| crystal | case | method | remark | transition level above valence band (+2/+1) [eV] | transition level below conduction band (+2/+1) [eV] | transition level above valence band (+1/0) [eV] | transition level below conduction band (+1/0) [eV] |
|---|---|---|---|---|---|---|---|
| c-boron nitride | Mg_i | DD-RSH-CAM | a lower state may be missing; this method missed its lab check | 4.09 | 2.45 | 4.77 | 1.77 |